Computed values

We ran ωB97X-D3(BJ) on gaseous SiHBrI2⁺ (doublet, rearranged, cation of: bromodiiodosilane) and found that its Hirshfeld charge on the Si atom is 0.32 e, its Hirshfeld charge on the H atom is 0.00 e, its Hirshfeld charge on the Br atom is 0.07 e, its Hirshfeld charge on each I atom is 0.30 e, its Hirshfeld spin population on the Si atom is 0.01 and its Hirshfeld spin population on the H atom is 0.00.
When gaseous SiH(NHtBu)⁻ (doublet, anion of: (tert-butylamido)hydridosilicon) is calculated with ωB97X-D3(BJ) (remark: more diffuse functions might bind the anion more; the ion is at best metastable), the Hirshfeld charge on the Si atom is -0.45 e, the Hirshfeld charge on the lone H on the central Si is -0.17 e, the Hirshfeld charge on the tert-butylamido ligand is -0.38 e, the Hirshfeld spin population on the Si atom is 0.80, the Hirshfeld spin population on the lone H on the central Si is 0.04 and the Hirshfeld spin population on the tert-butylamido ligand is 0.16.
When gaseous SiCpMe2⁺ (singlet, cation of: (cyclopentadienyl)dimethylsilicon) is calculated with ωB97X-D3(BJ), the Hirshfeld charge on the Si atom is 0.54 e, the Hirshfeld charge on the cyclopentadienyl ligand is 0.38 e and the Hirshfeld charge on each methyl ligand is 0.04 e.
When gaseous SiMeF⁺ (doublet, cation of: fluoro(methyl)silicon) is calculated with ωB97X-D3(BJ), the Hirshfeld charge on the Si atom is 0.87 e, the Hirshfeld charge on the methyl ligand is 0.23 e, the Hirshfeld charge on the F atom is -0.09 e, the Hirshfeld spin population on the Si atom is 0.69, the Hirshfeld spin population on the methyl ligand is 0.24 and the Hirshfeld spin population on the F atom is 0.07.
When gaseous SiMeF2 (name: difluoro(methyl)silicon) is calculated with ωB97X-D3(BJ), the Hirshfeld charge on the Si atom is 0.43 e, the Hirshfeld charge on the methyl ligand is -0.03 e, the Hirshfeld charge on each F atom is -0.20 e, the Hirshfeld spin population on the Si atom is 0.74, the Hirshfeld spin population on the methyl ligand is 0.14 and the Hirshfeld spin population on each F atom is 0.06.
When gaseous SiCl2(OtBu)⁻ (singlet, anion of: (tert-butoxo)dichlorosilicon) is calculated with ωB97X-D3(BJ), the Hirshfeld charge on the Si atom is 0.02 e, the Hirshfeld charge on each Cl atom is -0.32 e and the Hirshfeld charge on the tert-butoxo ligand is -0.35 e.
We ran ωB97X-D3(BJ) on gaseous SiMe2(NHtBu) (name: (tert-butylamido)dimethylsilicon) and found that its Hirshfeld charge on the Si atom is 0.26 e, its Hirshfeld charge on each methyl ligand is -0.09 e, its Hirshfeld charge on the tert-butylamido ligand is -0.08 e, its Hirshfeld spin population on the Si atom is 0.68, its Hirshfeld spin population on each methyl ligand is 0.07 and its Hirshfeld spin population on the tert-butylamido ligand is 0.15.
We ran ωB97X-D3(BJ) on gaseous SiI(NMe2)⁺ (doublet, cation of: (dimethylamido)iodosilicon) and found that its Hirshfeld charge on the Si atom is 0.54 e, its Hirshfeld charge on the I atom is 0.24 e, its Hirshfeld charge on the dimethylamido ligand is 0.22 e, its Hirshfeld spin population on the Si atom is 0.67, its Hirshfeld spin population on the I atom is 0.25 and its Hirshfeld spin population on the dimethylamido ligand is 0.08.